crystal; symmetry; system; method; CBM depth below vacuum [eV]
Cd2SPo; I-42d; (110) surface, 6.7 Å film; DFT-HSE06; 3.71